When orthorhombic BaYCuS3 in #63 is calculated with r²SCAN, the cell volume per atom is 23.1 Å3/atom.